free-standing Hf<sub>0.5</sub>Zr<sub>0.5</sub>O<sub>2</sub> slab (parent phase: polar orthorhombic Pca21, orientation: (111), cation layers: 4), P ∥ c, alternating Hf/Zr planes, 1 × (OH⁻ on the P+ face, H⁺ on the P− face) adsorbed per 45 Å² by one-shot HSE06 on r²SCAN+rVV10 orbitals and geometries (remark: not checked against measurements; sensitive to the arrangement of H; the k-mesh can miss a band edge) => ionisation energy of the positively polarised face 7.35 eV, IP on the negative side of the polarization 6.88 eV, electron affinity (positive polarization face) 1.91 eV, EA of the negatively polarized surface 1.44 eV, computed band gap (counting any surface states) 5.44 eV
free-standing ZrO<sub>2</sub> slab (parent phase: polar orthorhombic Pca21, orientation: (011), cation layers: 8), polarization along c, 1 F⁻ adsorbed on the positive surface and 1 H⁺ on the negative surface per 38 Å² cell by one-shot HSE06 on r²SCAN+rVV10 orbitals and geometries (remark: not checked against measurements; sensitive to the arrangement of H; the k-mesh can miss a band edge) => ionisation energy of the positively polarised face 8.91 eV, IP on the negative side of the polarization 6.53 eV, electron affinity (positive polarization face) 3.90 eV, EA of the negatively polarized surface 1.52 eV, computed band gap (counting any surface states) 5.01 eV
free-standing HfO<sub>2</sub> slab (parent phase: polar orthorhombic Pca21, orientation: (101), cation layers: 7), bare slab, polar direction along c by HSE06 on r²SCAN+rVV10 geometries (remark: not checked against measurements; it may have no barrier to the lower form; only metastable; the k-mesh can miss a band edge) => ionisation energy of the positively polarised face 5.04 eV, IP on the negative side of the polarization 7.47 eV, electron affinity (positive polarization face) 1.68 eV, EA of the negatively polarized surface 4.10 eV, computed band gap (counting any surface states) 3.36 eV
freestanding (001)-oriented rutile SnO<sub>2</sub> (P42/mnm) film 3 cation layers thick, unpassivated by HSE06 on r²SCAN+rVV10 geometries (remark: not checked against measurements; the k-mesh can miss a band edge) => energy from the valence band maximum to the vacuum level (average of both surfaces) 7.25 eV, electron affinity E<sub>vac</sub> − E<sub>C</sub> (avg. of both sides) 5.20 eV, computed band gap (counting any surface states) 2.05 eV
free-standing wz-AlN(0001) (bulk space group P6_3mc, thickness of 3 cation layers), adsorption of OH⁻ at the positive polar face and H⁺ at the opposite face, each at an areal density of 3 per 33 Å², 2×2 cell by one-shot HSE06 on r²SCAN+rVV10 orbitals and geometries (remark: not checked against measurements; sensitive to the arrangement of H; the k-mesh can miss a band edge) => ionisation energy of the positively polarised face 5.73 eV, IP on the negative side of the polarization 4.89 eV, electron affinity (positive polarization face) 1.73 eV, EA of the negatively polarized surface 0.89 eV, computed band gap (counting any surface states) 4.00 eV